DFT results

According to r²SCAN, a Ga atom (bonded to 5 O at 1.90 to 1.99 Å) (the lower in coupling of 2 such) in amorphous Ga-Zn oxide (Ga:Zn = 5:1) (defect-free, quenched sample 2) (remark: such values missed their lab check; a learned potential made the glass) has a nuclear quadrupole coupling constant C_Q of ⁷¹Ga of -14.2 MHz and a quadrupolar asymmetry of 0.85.
According to LAK on r²SCAN geometries, a Ga atom (bonded to 4 O; 2.35 Å from the defect) at interstitial H (charge +1; as a hydroxyl; nearest metals Ga at 2.3 Å, Ga at 2.5 Å, Zn at 2.6 Å, In at 2.7 Å and Zn at 3.2 Å) in amorphous In-Ga-Zn oxide (In:Ga:Zn = 2:2:1) (remark: such values missed their lab check; a learned potential made the glass) has a nuclear quadrupole coupling constant C_Q of ⁷¹Ga of 9.6 MHz.
At the HSE06 on r²SCAN geometries level, a Ga atom (bonded to 4 O; 3.52 Å from the defect) at interstitial H (charge -1; as H on metal; nearest metals In at 1.7 Å, Ga at 2.8 Å, Ga at 3.5 Å and Zn at 3.7 Å) in low-density amorphous structure of InGaZnO<sub>4</sub> at 4.75 grams per cubic centimetre (remark: such values missed their lab check; a learned potential made the glass; usually not the lowest form at this charge) shows a nuclear quadrupole coupling constant C_Q of ⁷¹Ga of -22.0 MHz.
According to LAK on r²SCAN geometries, a Ga atom (bonded to 5 O; to 4 O without the defect; 3.32 Å from the defect) at an O vacancy holding one H (charge +1; as H on metal; the missing O was bonded to 3 Ga; nearest metals Ga at 2.0 Å, Ga at 2.2 Å, Ga at 2.7 Å, Ga at 3.0 Å and Ga at 3.3 Å) in amorphous In-Ga oxide (In:Ga = 1:5) (remark: such values missed their lab check; a learned potential made the glass; includes a lasting rearrangement of the glass) has a nuclear quadrupole coupling constant C_Q of ⁷¹Ga of 13.5 MHz.
According to LAK on r²SCAN geometries, a Ga atom (bonded to 4 O; 2.47 Å from the defect) at interstitial H (charge +1; as a hydroxyl; nearest metals Ga at 2.5 Å, Zn at 2.6 Å, Zn at 2.6 Å, Zn at 2.7 Å and Zn at 2.7 Å) in In-Ga-Zn oxide (amorphous, 1:3:2 metal atomic ratio) (remark: such values missed their lab check; a learned potential made the glass) has a nuclear quadrupole coupling constant C_Q of ⁷¹Ga of 20.7 MHz.
At the LAK on r²SCAN geometries level, a Ga atom (bonded to 4 O; 2.88 Å from the defect) at interstitial H (charge -1; as a hydroxyl; nearest metals Zn at 2.3 Å, Zn at 2.4 Å, Ga at 2.6 Å, Ga at 2.6 Å and Ga at 2.9 Å) in a-Ga-Zn-O (cation ratio Ga:Zn = 1:2) (remark: such values missed their lab check; a learned potential made the glass; metals trap two of the electrons, and in HSE06 such forms are almost never as stable as charge +1) shows a nuclear quadrupole coupling constant C_Q of ⁷¹Ga of -24.5 MHz.
At the r²SCAN level, a Ga atom (bonded to 4 O; 3.58 Å from the defect) at interstitial H (charge -1; as H on metal; nearest metals In at 1.8 Å, In at 2.0 Å, Zn at 3.0 Å, Zn at 3.0 Å and Zn at 3.2 Å) in In-Ga-Zn oxide (amorphous, 1:1:4 metal atomic ratio) (remark: such values missed their lab check; a learned potential made the glass; usually not the lowest form at this charge; includes a lasting rearrangement of the glass) shows a nuclear quadrupole coupling constant C_Q of ⁷¹Ga of -11.2 MHz and a quadrupolar asymmetry of 0.60.
At the HSE06 on r²SCAN geometries level, a Ga atom (bonded to 5 O at 1.82 to 2.16 Å) in a-Ga-Zn-O (cation ratio Ga:Zn = 2:1) (pristine, quenched model 1) (remark: such values missed their lab check; a learned potential made the glass; the sign means little, as η is near 1) shows a nuclear quadrupole coupling constant C_Q of ⁷¹Ga of -22.1 MHz.
According to LAK on r²SCAN geometries, a Ga atom (bonded to 5 O at 1.87 to 2.06 Å) in amorphous Ga<sub>2</sub>O<sub>3</sub> (a-Ga<sub>2</sub>O<sub>3</sub>) (pristine, quenched model 3) (remark: such values missed their lab check; a learned potential made the glass) has a nuclear quadrupole coupling constant C_Q of ⁷¹Ga of 10.7 MHz.
At the LAK on r²SCAN geometries level, a Ga atom (bonded to 4 O; 3.37 Å from the defect) at an O vacancy (charge +2; the missing O was bonded to 3 Ga; nearest metals Ga at 2.0 Å, Ga at 2.1 Å, Ga at 2.2 Å, Zn at 2.7 Å and Zn at 3.1 Å) in In-Ga-Zn oxide (amorphous, 1:2:1 metal atomic ratio) (remark: such values missed their lab check; a learned potential made the glass) shows a nuclear quadrupole coupling constant C_Q of ⁷¹Ga of -10.5 MHz.
According to LAK on r²SCAN geometries, a Ga atom (bonded to 4 O; 3.71 Å from the defect) at an O vacancy holding one H (charge +1; as H on metal; the missing O was bonded to 3 In; nearest metals In at 2.0 Å, In at 2.3 Å, In at 2.5 Å, Zn at 3.6 Å and In at 3.7 Å) in In-Ga-Zn oxide (amorphous, 3:1:2 metal atomic ratio) (remark: such values missed their lab check; a learned potential made the glass) has a nuclear quadrupole coupling constant C_Q of ⁷¹Ga of 11.5 MHz.
According to r²SCAN, a Ga atom (bonded to 4 O; to 5 O without the defect; 3.57 Å from the defect) at interstitial H (charge +1; as a hydroxyl; nearest metals In at 2.6 Å, In at 2.6 Å, In at 2.9 Å, In at 3.2 Å and Ga at 3.4 Å) in a-In-Ga-O (cation ratio In:Ga = 2:1) (remark: such values missed their lab check; a learned potential made the glass) has a nuclear quadrupole coupling constant C_Q of ⁷¹Ga of 24.0 MHz and a quadrupolar asymmetry of 0.59.
At the r²SCAN level, a Ga atom (bonded to 4 O at 1.79 to 1.87 Å) in In-Ga-Zn oxide (amorphous, 4:1:1 metal atomic ratio) (pristine, quenched model 1) (remark: such values missed their lab check; a learned potential made the glass) shows a nuclear quadrupole coupling constant C_Q of ⁷¹Ga of 12.9 MHz and a quadrupolar asymmetry of 0.47.
According to LAK on r²SCAN geometries, a Ga atom (bonded to 6 O; 3.67 Å from the defect) at an O vacancy holding one H (charge -1; as H on metal; the missing O was bonded to 1 In, 1 Ga and 2 Zn; nearest metals Zn at 1.9 Å, Zn at 1.9 Å, In at 2.5 Å, Ga at 2.9 Å and In at 3.4 Å) in In-Ga-Zn oxide (amorphous, 1:1:2 metal atomic ratio) (remark: such values missed their lab check; a learned potential made the glass; it may ionize in a larger cell; metals trap two of the electrons, and in HSE06 such forms are almost never as stable as charge +1; includes a lasting rearrangement of the glass) has a nuclear quadrupole coupling constant C_Q of ⁷¹Ga of 18.4 MHz.
According to HSE06 on r²SCAN geometries, a Ga atom (bonded to 5 O; to 4 O without the defect; 2.88 Å from the defect) at interstitial H (charge -1; as H on metal; nearest metals Ga at 1.6 Å, Ga at 2.9 Å, Ga at 3.1 Å, In at 3.2 Å and In at 3.2 Å) in In-Ga-Zn oxide (amorphous, 1:4:1 metal atomic ratio) (remark: such values missed their lab check; a learned potential made the glass; usually not the lowest form at this charge; includes a lasting rearrangement of the glass) has a nuclear quadrupole coupling constant C_Q of ⁷¹Ga of -21.0 MHz.